Computed values

Sn7Si (space group P-43m) by r2SCAN+D3(BJ) → density of states within about 0.4 eV of the Fermi level 0.058 states/eV per atom
TiTaSi4 (space group F222, orthorhombic), neutral missing titanium atom, 36-atom cell by GGA-PBEsol → mean outward shift of the defect site's first shell of neighbours -0.027 Å, largest shift of a host atom 0.137 Å
ordered CoAl0.75Ga0.25 (space group Im-3m, cubic) by r²SCAN → longitudinal speed of sound in a polycrystal 7.206 km/s, transverse speed of sound in a polycrystal 4.215 km/s, elastic Debye temperature 619.9 K
TiBr4 (space group P2/c) by HSE → calculated band gap 2.77 eV
Pb2CdSn3Te6 (space group P4/mmm, tetragonal), neutral missing tellurium atom (next to 4 Cd and 2 Sn), 24-atom cell by RPBE → calculated gap between filled and empty levels 0.000 eV
In2Te5 (space group I4/m) by vdW-DF-C09 → elastic constant C33 54.35 GPa, elastic constant C44 7.06 GPa, highest zone-centre vibration of the computed cell 189.9 cm⁻¹, Poisson's ratio (Hill average) 0.277, longitudinal speed of sound in a polycrystal 2.693 km/s, transverse speed of sound in a polycrystal 1.496 km/s
CoCu (space group C2/m), (100) surface, 4.1 Å film by GGA-PBE → density of states within about 0.2 eV of the Fermi level 0.970 states/eV per atom, spin polarisation near the Fermi level -67.25 %, largest spin moment on one atom 1.764 μB
rock-salt NaBr (space group Fm-3m), Cl substituting for Br, 1 in 16 by GGA-PBE → lattice constant a 6.011 Å, mean distance from the doped site to its 6 nearest neighbours 2.926 Å, change in volume per atom -0.990 %